DFT results

r²SCAN+D3(BJ) gives ordered Ge0.25Sn0.75S1.25Te0.75 [#156] (with the lattice vectors of ZrSn3S5Te3) a mean distance to the nearest neighbour of 2.668 Å and a mean distance from the Ge site to its 3 nearest neighbours of 2.560 Å.
r²SCAN+D3(BJ) gives Zr2SOH2Br2 [#6] ([100]–[010] shear strain: +2.4%) a mean distance to the nearest neighbour of 2.244 Å, a shortest distance from S to its first shell of neighbours of 2.560 Å and a longest distance from S to its first shell of neighbours of 2.676 Å.
PBEsol gives IrPt4Ag3 [#156] (+1.5% (0001) biaxial strain, out-of-plane dimension fixed) a mean distance to the nearest neighbour of 2.778 Å, a shortest distance from Ag to its first shell of neighbours of 2.797 Å and a longest distance from Ag to its first shell of neighbours of 2.923 Å.
HSE06 predicts that Mn6Te5S [#146] (under uniaxial strain of +1.6% in the [11-20] direction, other dimensions fixed) has a mean distance to the nearest neighbour of 2.782 Å, a shortest distance from Te to its first shell of neighbours of 2.840 Å and a longest distance from Te to its first shell of neighbours of 3.078 Å.
PBEsol gives ordered AuAl0.25Ga0.75Te2 [#1] (with the lattice vectors of Ag4AlGa3Te8) a mean distance to the nearest neighbour of 2.649 Å and a mean distance from the Au site to its 5 nearest neighbours of 2.920 Å.
PBEsol gives In2GeF6 [#12] (with the lattice vectors of In2TiF6) a mean distance to the nearest neighbour of 1.975 Å and a mean distance from the Ge site to its 6 nearest neighbours of 1.830 Å.
r2SCAN gives InF3 [R-3c] (-1% biaxial strain in the (0001) plane) a mean distance to the nearest neighbour of 2.082 Å, a shortest distance from F to its first shell of neighbours of 2.082 Å, a longest distance from F to its first shell of neighbours of 2.082 Å and a strain normal to the (0001) plane of 0.696 %.
r2SCAN predicts that CoNi4Si10 [#12] (under uniaxial strain of -3% in the [001] direction, other dimensions fixed) has a mean distance to the nearest neighbour of 2.267 Å, a shortest distance from Ni to its first shell of neighbours of 2.263 Å and a longest distance from Ni to its first shell of neighbours of 2.326 Å.